Simulation summary

compound & space group & system & theory & remark & result & lab value \\
\hline
tin(II) oxide (SnO) & P2$_{1}$2$_{1}$2$_{1}$ & - & HSE06 & - & computed bandgap energy 1.44 eV & SnO (P4/nmm): band gap = 0.7 eV (indirect, optical absorption) \\
(11$\bar{2}$0) AlNb$_{4}$GeC$_{2}$ surface & P$\bar{6}$m2 & 7.9 Å thick layer & r²SCAN+D3(BJ)-ATM & - & density of states within about 0.2 eV of the Fermi energy 0.572 states/eV per atom & - \\
Ti8In & I4/mmm & - & r2SCAN & doubtful: it includes the strain energy of another functional's geometry & heat of formation -0.06 eV atom⁻¹ & - \\
Pd$_{2}$SeS$_{3}$ & Pc & - & rVV10 & without LO-TO splitting & ω$_{max}$(Γ) 407 cm-1 & - \\
HfSHBr & R3m & sheet, 1 layer & MACE-MPA-0+D3(BJ) (machine-learned potential) & - & heat of formation -1.34 eV atom⁻¹ & - \\
stannite Cu2CdGeSe4 & I-42m & Ag substituting for Cd, 1 in 5 & r2SCAN & doubtful & substitution energy E$_{sub}$ 1.01 eV & - \\
ZnHgCdS$_{3}$ & Pmm2 & In-for-Zn substitution (site 2 of 2), 1 in every 4 substituted & r2SCAN & - & unit-cell edge length a 4.061 angstrom; lattice constant b 12.32 angstrom; c-axis length 5.832 angstrom; mean dopant–neighbour distance over the 4 closest atoms 2.504 angstrom; relative variation of the volume per atom 3.656 % & - \\
WHfSi & Pnma & Ge-for-Si substitution, 1 in every 8 substituted & HSE06 & - & substitution energy E$_{sub}$ 0.53 eV & - \\
TiHf2TaSe8 & P2/m & Cl substituting for Se (site 2 of 4), 1 in 16 & r²SCAN+D3(BJ) & doubtful: a reported test of magnetic order or of stability may not show what is said of it & density of states within about 0.4 eV of the Fermi energy 0.282 states/eV per atom & - \\
(11$\bar{2}$0) GaIrSrBa surface & R3m & 8.7 Å thick layer & r²SCAN+SOC & doubtful: it includes the strain energy of another functional's geometry & specific surface energy 0.61 J/m^2 & - \\
(010) ZrScGe$_{4}$ surface & Amm2 & 7.6 Å thick layer & PBEsol & - & vacuum work function 4.34 eV & - \\
Mg2Ge2PAs3 & C2 & - & HSE06 & - & Hill shear modulus 31.34 GPa; Young's modulus (Voigt–Reuss–Hill average) 80.74 GPa; Poisson's ratio (Voigt–Reuss–Hill average) 0.288; v$_{L}$ (polycrystal) 5.193 km s⁻¹; shear sound speed (polycrystalline) 2.833 km s⁻¹; Debye temperature from elastic constants 326.6 K & - \\
strontium zincate (SrZnO$_{2}$) & Cmcm & - & mBJ & doubtful & hole effective mass (harmonic mean over directions) 1.892 m₀ & - \\
CsMgKTe2 & C2/m & - & HSE06 & - & heat of formation -1.13 eV atom⁻¹ & - \\
(010) MoZrN$_{2}$ surface & Pnma & 6.1 Å thick layer & r2SCAN & - & specific surface energy 2.39 J/m^2 & - \\
Pd$_{25}$Ge$_{9}$ & P$\bar{3}$ & Al-for-Ge substitution (8-fold site), 1 in every 9 substituted & PBEsol & - & substitution energy E$_{sub}$ -0.53 eV & - \\